MgYPt₂ (space group Fm3̄m, cubic) was studied in DFT (LDA), where its stiffness matrix element C44 equals 36.97 GPa, its Voigt-Reuss-Hill Poisson ratio ν_VRH equals 0.419, its longitudinal wave speed cL in a polycrystal equals 3.716 km/s, its transverse wave speed cT in a polycrystalline solid equals 1.390 km/s and its Debye temperature from elastic constants equals 179.7 K.

Ca2RuGa3 (space group R-3m) was studied in PET-OMat-S (machine-learned potential), where its stiffness matrix element C44 equals 45.00 GPa, its Voigt-Reuss-Hill Poisson ratio ν_VRH equals 0.271, its longitudinal wave speed cL in a polycrystal equals 4.695 km/s, its transverse wave speed cT in a polycrystalline solid equals 2.633 km/s and its Debye temperature from elastic constants equals 324.4 K.

Within PET-MAD-S 1.6 (machine-learned potential), RbCdTlCl₆ (space group P312, trigonal) is found to have a stiffness matrix element C44 of 7.34 GPa, a Voigt-Reuss-Hill Poisson ratio ν_VRH of 0.318, a longitudinal wave speed cL in a polycrystal of 2.622 km/s, a transverse wave speed cT in a polycrystalline solid of 1.354 km/s and a Debye temperature from elastic constants of 141.2 K.

Within PET-OMAD-S (machine-learned potential), In₆N₄PAs (space group P3m1, trigonal) is found to have a stiffness matrix element C44 of 30.10 GPa, a Voigt-Reuss-Hill Poisson ratio ν_VRH of 0.346, a Vickers hardness predicted by an empirical model of 4.809 GPa, a longitudinal wave speed cL in a polycrystal of 4.641 km/s, a transverse wave speed cT in a polycrystalline solid of 2.254 km/s and a Debye temperature from elastic constants of 283.6 K.